[ωB97M-V//r2SCAN+rVV10] AlMe3 adsorbed on fluorinated bixbyite Y2O3(111), with 9.3 F per nm², molecularly adsorbed at 0.52 per nm² (remark: not checked against measurements; one of several forms of this termination; counts from the monomer, though the vapour can be largely dimers): electronic adsorption energy ΔE_ads, exothermic negative = -2.20 eV
[B3LYP-D4/C-PCM] second transition state in the aqueous cleavage of the Si-C bond of Si(OH)3-CH2NH2 (a cluster model of a low-k film, as made or after a plasma) by HF, 3 further explicit waters, etchant at 1 mol/L, associative path; at this point: Si-C breaks and H transfer: silicon–carbon separation along the bond to the leaving group = 2.744 Å, unsigned wavenumber of the imaginary mode = 359 1/cm